When InGa3Al4N8 (space group R3m) is calculated with DFT-PBEsol, the volume is 11.4 Å³ per atom.
We ran PET-OMat-S (machine-learned potential) on BaYCuNiO5 (space group P4mm, No. 99) and found that its volume is 12.8 Å³ per atom.
We ran DFT-PBEsol on Hf5NbC3 (space group P31m, No. 157) and found that its near-Fermi-level density of states (DOS, window half-width ≈ 0.2 eV) is 0.830 states/eV per atom.
We ran HSE06+D3 on beta-O (space group R-3m, No. 166) and found that its ρ is 1.394 g cm⁻³. Measurements on it find a density of 1.495 g/cm³ (β, crystallographic).